Computed values

Q: What does r²SCAN give for Bi3Ba4NaO12 (space group Im-3m)?
A: The net moment is 0.0 μB per atom.

Q: What does PBE give for Tl4CeLi (space group P-3m1)?
A: The net moment is 0.0 μB per atom.

Q: What does r²SCAN give for thorium silicate (space group I41/a)?
A: The net moment is 0.0 μB per atom.

Task: estimate the r²SCAN result for okayamalite (Ca2SiB2O7).
Answer: net moment 0.0 μB per atom

Q: What does r²SCAN give for TaPtS2 (space group P63/mmc)?
A: The net moment is 0.0 μB per atom.

Q: What does r²SCAN give for MgScB (space group Cmcm)?
A: The net moment is 0.0 μB per atom.

Task: estimate the r²SCAN result for Ta2Pr3N6 (space group I4/mmm) (remark: 4f moments left out).
Answer: net moment 0.0 μB per atom

Q: What does r²SCAN give for copper(I) bromide (space group Fm-3m)?
A: The net moment is 0.0 μB per atom.

Q: What does r²SCAN give for Bi3PbMn4 (space group P63/mmc)?
A: The net moment is 1.9 μB per atom.

Task: estimate the r²SCAN result for MgB2C2 (space group Cmce).
Answer: net moment 0.0 μB per atom

Task: estimate the r2SCAN+U result for Fe2Cs3Cl9 (space group P-3m1).
Answer: net moment 0.0 μB per atom

Q: What does r2SCAN+rVV10 give for Ag2IBr (space group P3m1)?
A: The net moment is 0.0 μB per atom.

Task: estimate the PBE result for Sn2AgSe3 (space group C2/m).
Answer: net moment 0.0 μB per atom

Q: What does r²SCAN give for NiCN2 (space group Pnnm)?
A: The net moment is 0.0 μB per atom.

Task: estimate the r²SCAN result for Fe4KO7 (space group P312).
Answer: net moment 0.0 μB per atom

Q: What does r²SCAN give for U2O2Cl5 (space group C2/m)?
A: The net moment is 0.0 μB per atom.